Calculated properties

[HISS] Pt2YLa (space group #38), +0.8% (001) biaxial strain: cell volume per atom = 24.0 Å³/atom
[MACE-MPA-0+D3(BJ) (machine-learned potential)] Ga3InSb4 (space group #6): cell volume per atom = 30.1 Å³/atom
[r²SCAN+D3(BJ)] Li2ClBr (space group #115), at 1 gigapascals: cell volume per atom = 21.2 Å³/atom
[r2SCAN meta-GGA] WSnCu6Se4S4 (space group #44): cell volume per atom = 21.1 Å³/atom